Simulation summary

1. ScLaSi2O7 (C2): MACE-MPA-0 (machine-learned potential) volume 13.1 Å³ per atom
2. tetragonal Ni4LuP2 (#136), +0.75% biaxial strain in the (100) plane: r²SCAN volume 12.5 Å³ per atom
3. tetragonal TiZnCdSe4 (#82), -1.5% biaxial strain in the (001) plane: PET-OMAD-S (machine-learned potential) volume 25.0 Å³ per atom
4. Ca2MnGe3 (Pnnm): PBE volume 21.8 Å³ per atom
5. trigonal GaIn3Se3S (#156): PBE+D3(BJ) volume 27.2 Å³ per atom
6. tetragonal MgGeSi2N4 (#82), at 16 GPa: PBEsol volume 10.2 Å³ per atom
7. GaIn3O6 (Cm), +0.8% biaxial strain in the (001) plane: PBE volume 13.4 Å³ per atom
8. orthorhombic AlIn2N3 (#36): SevenNet-0 (machine-learned potential) volume 14.1 Å³ per atom
9. monoclinic LuLa3O6 (#8): LDA volume 14.7 Å³ per atom
10. trigonal ZrHfSe3Te (#156), -0.5% biaxial strain in the (0001) plane: r2SCAN+D3(BJ) volume 26.4 Å³ per atom
11. rhombohedral SnAgAuPd (#166), at 5 GPa: PET-OMAD-S (machine-learned potential) volume 16.7 Å³ per atom
12. orthorhombic MoCoO3F2 (#63): PBE+U volume 13.1 Å³ per atom